NH2⁺ + NbO + 2e⁻ fragmentation channel of gas-phase NbO(NH2) under electron impact by B2GP-PLYP-D3(BJ)//ωB97X-D3(BJ) (remark: not checked against measurements) => thermochemical onset at 0 K 14.72 eV
polar dissociation of an isolated P(SH)3 molecule to P(SH)2⁺ and SH⁻ by electron impact by r2SCAN-D4//ωB97X-D3(BJ) (remark: not checked against measurements) => thermochemical onset at 0 K 7.67 eV
the gas-phase dissociative ionization e⁻ + GeFI → GeI⁺ + F + 2 e⁻ by CCSD(T)//ωB97X-D3(BJ) (remark: not checked against measurements) => thermochemical onset at 0 K 12.45 eV
gas-phase dissociative ionization e⁻ + GaH2(SiMe3) → GaH2 + SiMe3⁺ + 2 e⁻ by B2GP-PLYP-D3(BJ)//ωB97X-D3(BJ) (remark: not checked against measurements) => thermochemical onset at 0 K 9.13 eV
gas-phase EI fragmentation pathway AlOF2 + e⁻ → AlF2 + O⁺ + 2e⁻ by r2SCAN-D4//ωB97X-D3(BJ) (remark: not checked against measurements) => thermochemical onset at 0 K 18.25 eV
gas-phase dissociative ionization e⁻ + 4-ClC6H4NH2 → C6H6N (SMILES Nc1cc[c]cc1) + Cl⁺ + 2 e⁻, parent molecule: 4-chloroaniline by r2SCAN-D4//ωB97X-D3(BJ) => thermochemical onset at 0 K 17.08 eV
electron-induced heterolytic cleavage BCl3(AsH3) → BCl2(AsH3)⁺ + Cl⁻ in the gas phase by r2SCAN-D4//ωB97X-D3(BJ) (remark: not checked against measurements) => thermochemical onset at 0 K 7.01 eV
gas-phase dissociative ionization e⁻ + Sn(iPr)(NMe2)3 → Sn(NMe2)3⁺ + iPr + 2 e⁻ by B2GP-PLYP-D3(BJ)//ωB97X-D3(BJ) (remark: not checked against measurements) => thermochemical onset at 0 K 8.55 eV
the gas-phase dissociative ionization e⁻ + AlH(OSiH3) → Al(OSiH3) + H⁺ + 2 e⁻ by r2SCAN-D4//ωB97X-D3(BJ) (remark: not checked against measurements) => thermochemical onset at 0 K 15.27 eV
the gas-phase dissociative ionization e⁻ + CoI(CO) → CoI⁺ + CO + 2 e⁻ by PBE0-D3(BJ)//ωB97X-D3(BJ) (remark: not checked against measurements; an electronic state is unsure) => thermochemical onset at 0 K 10.02 eV
process e⁻ + SiH(NH2)2 → SiH(NH2)⁻ + NH2 (DEA, gas phase) by CCSD(T)//ωB97X-D3(BJ) (remark: not checked against measurements) => thermochemical onset at 0 K 2.80 eV
electron-induced heterolytic cleavage RhOBr2 → RhBr2⁺ + O⁻ in the gas phase by ωB97M-V//ωB97X-D3(BJ) (remark: not checked against measurements; unsure, as CCSD(T) disagrees; a ground state's spin is unsure) => thermochemical onset at 0 K 11.44 eV
Rh(CO)3 + I⁻ channel of DEA to gaseous RhI(CO)3 by B2GP-PLYP-D3(BJ)//ωB97X-D3(BJ) (remark: not checked against measurements) => thermochemical onset at 0 K -0.16 eV
gas-phase dissociative electron attachment e⁻ + Ni(CO)(CNMe) → Ni(CO)⁻ + CNMe, CNMe: methyl isocyanide by PBE0-D3(BJ)//ωB97X-D3(BJ) (remark: not checked against measurements) => thermochemical onset at 0 K 1.50 eV
gas-phase ion-pair formation e⁻ + c-C4H6F2 → C4H6F⁺ (SMILES F[C]1CCC1) + F⁻ + e⁻, parent molecule: 1,1-difluorocyclobutane by CCSD(T)//ωB97X-D3(BJ) (remark: not checked against measurements) => thermochemical onset at 0 K 8.98 eV
gas-phase dissociative ionization e⁻ + MoCp2F2 → MoCpF2 + Cp⁺ + 2 e⁻ by ωB97M-V//ωB97X-D3(BJ) (remark: not checked against measurements; a ground state's spin is unsure) => thermochemical onset at 0 K 10.81 eV